First-principles data

| Crystal | Symmetry | Functional | Result |
|---|---|---|---|
| orthorhombic BaAg3Sn | Imma | r²SCAN | permittivity at 633 nm (ε1) -5.8; permittivity at 633 nm (ε2) 13 |
| YSeF | Cmcm | r²SCAN | gap slope with pressure -51.7 meV/GPa; calculated gap slope with log volume 2.84 eV; calculated least direct gap slope with log volume -0.89 eV; hydrostatic bulk modulus 55.0 GPa |
| orthorhombic Y6SnSi2 | Immm | r²SCAN | magnetisation 0.009 T; spin polarisation at Fermi level -9 % |
| orthorhombic K2AuAs | Cmcm | r²SCAN+rVV10 | bulk modulus 26 GPa |